low-density amorphous InGaZnO₄ (5.53 g/cm³), O atom (of a hydroxyl; neighbours Ga at 1.95 Å (which has 4 O), Ga at 2.17 Å (5 O), Zn at 2.20 Å (5 O); H at 0.976 Å; 0.98 Å from the defect) at interstitial H (charge +1; as a hydroxyl; nearest metals Ga at 2.4 Å, Ga at 2.6 Å, Zn at 2.6 Å, Zn at 2.9 Å and Ga at 3.0 Å), 1 eV broadening, energies calibrated against the measured ZnO peak
functional: r2SCAN with half a core hole
remark: not checked against measurements; a learned potential made the glass
oxygen K-edge photoabsorption cross section at peak 1 of 2: 1.49 Mb
O K-edge absorption cross section at the 2nd of 2 peaks: 1.31 Mb

Cl-covered Si(110) surface, band of the Si-Cl stretch of Cl bonded to Si (one mode per cell) at the reacting site before the step SiCl2(g) + Cl* → SiCl3* (at a surface Si atom), in-plane cell area of 1.3 nm²
functional: PBEsol
remark: not checked against measurements
infrared band strength per cell for out-of-plane polarisation: 6.0 km/mol

single Ir adatom at an Cu-substituted A-type step of Ir(111), with every second edge atom replaced by Cu
functional: PBEsol
remark: the added element's arrangement is assumed
adatom energy at the step bottom relative to the terrace: -1.308 eV

SiGe (F-43m) with N on 6.25% of the Si sites (1.5×10²¹ cm⁻³), ordered alloy, periodic array of neutral dopants, at the undoped r2SCAN lattice, no spin-orbit coupling
functional: TASK on r2SCAN geometries
remark: not checked against measurements
calculated band gap of the pristine host: 1.106 eV

amorphous SiOCN containing 11 atomic percent hydrogen (modeled as Si₄₀O₄₀N₁₈C₁₀H₁₄), one triplet O2 molecule, guest in the most stable position of one cell, its centre 2.92 Å from the nearest atom of the empty glass, nearest guest–host pair O–H at 2.56 Å
functional: PBE0-D3(BJ) on r2SCAN+rVV10 geometries
remark: not checked against measurements; the glass is a bond-switching model; the search can miss sites where the gas takes an electron or reacts
incorporation energy relative to the isolated gas species (negative if bound): -0.26 eV

non-crystalline In–Ga–Zn oxide with [In]:[Ga]:[Zn] = 5:1:6, H atom (of a hydroxyl; nearest O at 0.978 and 1.64 Å; its O has Zn at 2.09 Å (which has 5 O), In at 2.13 Å (6 O)) at interstitial H (charge -1; as a hydroxyl; nearest metals In at 2.5 Å, In at 2.6 Å, Zn at 2.6 Å, Zn at 2.7 Å and In at 2.9 Å)
functional: HSE06 on r2SCAN geometries
remark: such values missed their lab check, which had only other elements; a learned potential made the glass; it may ionize in a larger cell; metals trap two of the electrons, and in HSE06 such forms are almost never as stable as charge +1; includes a lasting rearrangement of the glass
electric quadrupole coupling constant C_Q of the ²H nucleus: 0.242 MHz
quadrupole asymmetry parameter η: 0.10

Ru(acac)2(CO)2 adsorbed on Al-terminated RuAl(100), acac: acetylacetonate
functional: optB88-vdW//rev-vdW-DF2
remark: the same calculation in rev-vdW-DF2 missed its lab check on binding energies
ΔG_ads (harmonic approximation, 200 °C, 10 Pa): -2.53 eV
ΔG_ads (harmonic approximation, 300 °C, 10 Pa): -2.16 eV
ΔG_ads (harmonic approximation, 400 °C, 10 Pa): -1.79 eV

gaseous Si(nBu)F2, name: butyldifluorosilicon
functional: r2SCAN-D4//ωB97X-D3(BJ)
remark: not checked against measurements
vertical ionization potential: 8.43 eV
IP_ad: 7.00 eV
electron affinity at the fixed neutral geometry: 0.72 eV
vertical electron detachment energy of the anion: 1.99 eV

HCl-covered hydroxylated anatase TiO₂(001) (terminal OH density 4.7 nm⁻², HCl coverage 3.1 nm⁻²), surface area of 1.28 nm² per cell
functional: r2SCAN+rVV10
remark: from a provisional projection
mean ICOHP in the starting surface of the oxygen–titanium back bonds that remain intact, surface O subsequently bonded to 1 added H: -6.20 eV
avg. ICOHP (O–Ti back bonds, intact), after modification, surface O bound to 1 added H: -3.43 eV

fluorinated Y₂O₃(111) surface of the bixbyite phase at a F coverage of 3.1 nm⁻², reaction Y* + 3 F* + 3 SiCl4(g) → Y vacancy + YCl3(g) + 3 SiFCl3(g) at a top Y atom (originally bonded to 3 O and 3 F), surface area of 1.94 nm² per cell
functional: rev-vdW-DF2//r2SCAN+rVV10
remark: r2SCAN+rVV10 missed its lab check on which materials etch
ΔE_overall per atom removed: 6.72 eV

SiO₂ in the amorphous state, reaction Si-O + CH3OH → Si-OCH3 + H-O of one molecule with one Si-O bond, a single typical 1.62 Å bond between the attacked Si (bound to 4 O) and the leaving O (bound to 2 Si, bond angle 142°)
functional: PBE0-D3(BJ) on r2SCAN+rVV10 geometries
remark: barely checked against measurements; a learned potential made the glass; probably about 0.2 eV too low, to judge by coupled cluster on molecules
transition-state energy relative to the gas-phase molecule and pristine glass: 1.41 eV
energy barrier relative to the most stable pre-reaction complex at the bond: 1.87 eV

wolfram (space group Im3̄m), stretched along [111] with all other stress components relaxed to a constant 2 GPa hydrostatic tension, stress and strain in excess of their hydrostatic values
functional: r2SCAN
true stress at 30% elongation: 40.1 GPa

loss of H⁺ from [Sn(OH)₅(H₂O)]⁻ to give [Sn(OH)₆]²⁻ in aqueous solution
functional: ωB97M-V/SMD//B3LYP-D4 with 12 explicit outer waters
remark: this method missed its lab check; the method's mean absolute error on like measurements is 1.6 log units
acid dissociation constant (pKa) at 25 °C: 8.8
standard free energy of reaction (ΔG°_r, 25 °C): 50.4 kJ/mol

an isolated pair of neutral Zn and Pt atoms, lowest electronic state found, relative to the separate atoms
functional: scalar-relativistic ωB97M-V
remark: not checked against measurements; lacks spin-orbit coupling, which matters here
E_int at R = 1 Å: 175.6 eV
E_int at R = 1.1 Å: 110.5 eV
E_int at R = 1.2 Å: 70.05 eV
E_int at R = 1.3 Å: 44.27 eV
E_int at R = 1.4 Å: 27.50 eV
E_int at R = 1.5 Å: 16.61 eV

bare Ru(0001), H2 adsorbed on a full inhibitor layer of hexafluoroacetylacetone (enol) (bound by Hhfac → C5HO2F6* + ½ H2; 2.5 per nm²), 1.57 nm² cell
functional: RPBE//r2SCAN+rVV10
remark: r2SCAN+rVV10 missed its lab check on layers' densities and losses; the adsorbed molecule has a nearly broken bond
molecular ΔE_ads (negative for binding): -0.13 eV

gas-phase CHF₂CF₂⁺ production via e⁻ + CF₃CF₂CHF₂ → CHF₂CF₂⁺ + CF₃ + 2e⁻, parent molecule: 1,1,1,2,2,3,3-heptafluoropropane
functional: PBE0-D3(BJ)//ωB97X-D3(BJ)
thermochemical onset at 0 K: 12.68 eV

dissociation of adsorbed SiF₂I₂ into SiFI₂* and F* on Si-terminated t-MoSi₂(112) (tetragonal)
functional: harmonic transition-state theory on RPBE//rev-vdW-DF2
300 °C reverse rate constant per site at unit coverages, log10(k/s⁻¹): -6.5
log10 γ at 300 °C, γ = reaction probability per gas-surface collision: -16.4

InGaZnO4 (R3m) with Ce on 25% of the In sites (3.1×10²¹ cm⁻³), crystal with Ga and Zn in separate layers, periodic array of neutral dopants, at the undoped r2SCAN lattice, no spin-orbit coupling
functional: r2SCAN
remark: the same calculation in HSE06 missed its lab check; dopant states pin the Fermi level, so the carrier count is an estimate
shift of the absorption onset to higher energy on filling the rigid bands of the undoped host with as many electrons: 0.921 eV
optical effective mass of the undoped host in the rigid-band approximation at the same electron concentration: 0.375 m₀
unscreened plasma energy of the undoped host in the rigid-band approximation at the same electron concentration: 1.54 eV

SnFBr₂⁺ + F + 2e⁻ channel in electron ionization of gaseous SnF₂Br₂
functional: ωB97M-V//ωB97X-D3(BJ)
remark: not checked against measurements
thermochemical onset at 0 K: 13.24 eV

CHCHCHCCH adsorbed on the NiSi (010) facet terminated by nickel and silicon (b axis shortest, c axis longest)
functional: r2SCAN+rVV10//rev-vdW-DF2
remark: the same calculation in rev-vdW-DF2 missed its lab check
energy of formation from CH₄(g) and H₂(g): 5.57 eV

rutile TiO2 with 1 P for Ti and 1 N for O in 8 formula units, lowest arrangement found, stress-free, space group P1
functional: DD-PBE0 on r2SCAN+rVV10 geometries
remark: not checked against measurements
calculated band-gap energy: 2.92 eV

a-Si₃N₄ slab terminated by NH₂ (4.3 nm⁻²) and NH (4.3 nm⁻²), tetrakis(dimethylamido)hafnium adsorbed on a full inhibitor layer of acetic acid (bound by AcOH + NH2* → C2H3O2* + NH3; 4.3 per nm²), less one molecule per cell,, A = 1.16 nm² per cell
functional: transition-state theory on optB88-vdW//r2SCAN+rVV10
remark: not checked against measurements; one patch of a glass that a learned potential made; the slab has a lower form; with estimated vibrations
activation energy of non-dissociative desorption at 250 °C (Arrhenius): 1.25 eV
log10 k_des (k_des in s⁻¹) for desorption of the intact molecule at 150 °C: 6.9
log10 k_des (k_des in s⁻¹) for desorption of the intact molecule at 250 °C: 9.8
log10 k_des (k_des in s⁻¹) for desorption of the intact molecule at 350 °C: 11.7

ScCu₄In (space group F4̄3m), r2SCAN lattice parameters and atomic positions
functional: LAK
ρ₀λ product (constant mean free path approximation): 112 ×10⁻¹⁶ Ω m²

isolated S⁰–I⁰ atom pair, lowest-energy spin-unrestricted solution found
functional: scalar-relativistic r2SCAN
net number of unpaired electrons at 0.6 Å: 3
net number of unpaired electrons at 0.7 Å: 3
net number of unpaired electrons at 0.8 Å: 3
net number of unpaired electrons at 0.9 Å: 3
net number of unpaired electrons at 1 Å: 1
net number of unpaired electrons at 1.1 Å: 1

gas-phase dissociative ionization e⁻ + InMe(OiPr) → In(OiPr) + CH3⁺ + 2 e⁻
functional: PBE0-D3(BJ)//ωB97X-D3(BJ)
remark: not checked against measurements
thermochemical onset at 0 K: 10.68 eV

gaseous Hf(NMe2)4(AsH3)
functional: PBE0-D3(BJ)
d_min(Hf-N), central atom to ligand: 2.026 Å
longest Hf-N bond length, centre to ligand: 2.049 Å
Hf-As bond distance, center to ligand: 3.982 Å
IAO charge on the central Hf: 1.37 e
Bader charge of the central Hf atom: 2.45 e

bare CoSi2(111), ending in a Si-Co-Si trilayer, reaction MoO2Cl2 → MoOCl2* + O*, 1.10 nm² cell
functional: r2SCAN+rVV10
remark: not checked against measurements; other bonds change too
final-state energy with products adsorbed, relative to reactants at infinite separation: -2.94 eV

a-SiO₂ with one OH per six Si and one extra La atom, defect charge +1, energetically preferred site of each cell, arithmetic mean over cells
functional: r2SCAN
remark: the glass is a bond-switching model
QB(La): 2.24 e
total magnetisation: 0 μ_B

Al₂O₃ on InAs(001) (In-term.), O atom (bonded to 2 Al at 1.72 to 1.74 Å with an angle of 126°; 5.6 Å into the amorphous Al2O3 from the interface) in a stack
functional: HSE06
remark: one small model of the interface
O IAO charge (ground state): -0.94 e

the aqueous cleavage of the As-O bond of As(OH)2-OAs(OH)2 (a cluster model of the native oxide of a III-V compound of As) by HF, 3 further explicit waters, etchant at 1 mol/L, direct path with no adduct
functional: LC-ωPBE-D3(BJ)/SMD//B3LYP-D4
remark: this method missed its lab check
Gibbs free energy of the reactant complex relative to the separated reactants at 25 °C: 20.1 kJ/mol
ΔG(25 °C) for separated reactants → TS (As–O cleavage with As–F formation and 4 H transfers): 74.2 kJ/mol
relative Gibbs energy of the post-reaction complex (25 °C, separated reactants as zero): 11.6 kJ/mol

t-phase Hf₀.₅Zr₀.₅O₂ (space group P42/nmc) with 3.12 cation% La and 3.12 cation% Ta, cell and ions relaxed to zero stress, single Hf₁₅Zr₁₅LaTaO₆₄ SQS cell
functional: r2SCAN+rVV10
effective coordination number of Ta: 4.8
mean bond length around Ta: 1.956 Å
effective coordination number of O: 3.2
mean bond length around O: 2.142 Å

gas-phase reaction Cu(nacnac)(PMe3) → Cu(nacnac) + PMe3, nacnac: N,N'-dimethyl-2,4-pentanediiminato
functional: ωB97M-V//PBE0-D3(BJ)
remark: this method missed its lab check
bond dissociation energy at 298 K (as an enthalpy): 135.2 kJ/mol
ΔrG (298 K, 1 bar): 88 kJ/mol
ΔrG (500 K, 1 bar): 53 kJ/mol
ΔrG (700 K, 1 bar): 19 kJ/mol